Computed values

Calculations on a Pd1 Pt1 Si2(010) slab (Pmc2_1, #26) (17.8 Å film) with r2SCAN+SOC yield a density of electronic states g(E) within roughly 0.2 eV on either side of the Fermi level of 0.390 states/eV per atom. With DFT (PBE), we obtain for Nb1 O4 Ti1 (I-4m2, #119) a density of electronic states g(E) within roughly 0.2 eV on either side of the Fermi level of 0.588 states/eV per atom, a spin polarization P close to the Fermi level of 73.48 % and a max. atomic spin moment ms of 0.460 μB.